compound; symmetry; case; functional; remark; defect formation energy [eV]
1T-TiS2; -; neutral Ti vacancy, under +1.5% of biaxial strain in the (0001) plane, 27-atom cell, S-rich; vdW-DF-cx; doubtful: it includes the strain energy of another functional's geometry; 2.55
Si6C5Ge; R3; neutral Si vacancy (site 1 of 4), 24-atom cell, from the pure elements; PBE+D3; doubtful: it includes the strain energy of another functional's geometry; 5.32
Pb3Si2C; I-4m2, tetragonal; neutral Pb on the Si site, 30-atom cell, from the pure elements; PBE; doubtful: it includes the strain energy of another functional's geometry; 0.62
ordered BaGe0.5Si0.5; Amm2, orthorhombic; neutral Ba self-interstitial, 28-atom cell, from the pure elements; PBEsol; -; 2.41
GeC3; P-4m2; neutral Li interstitial, 32-atom cell, C-rich; PBEsol; -; 3.53
PdCo3Si4; R3, rhombohedral; neutral Co on the Pd site, 32-atom cell, from the pure elements; r²SCAN; doubtful: it includes the strain energy of another functional's geometry; -0.95
Ti4AlGeC2; P-6m2; neutral Al vacancy, under -1.2% of biaxial strain in the (0001) plane (on the ordered crystal's own axes), 32-atom cell, from the pure elements; SevenNet-0 (machine-learned potential); -; 2.14
Al9NbTa2; C2/m, monoclinic; neutral Al vacancy (site 2 of 4), 24-atom cell, from the pure elements; PBE; doubtful: it includes the strain energy of another functional's geometry; 2.53
SnSi4C5; P3m1; neutral Cu interstitial, 30-atom cell, from the pure elements; PBE; -; 4.84
NbSi2; P3_212, trigonal; neutral H interstitial, 27-atom cell, Nb-rich; r²SCAN; -; 0.79
Zr3CN2; I4/mmm, tetragonal; neutral N vacancy, 30-atom cell, from the pure elements; PBEsol; -; 3.47
ordered Ge0.375Si0.625; Amm2, orthorhombic; neutral H interstitial, 32-atom cell, Si-rich; LDA; -; 1.24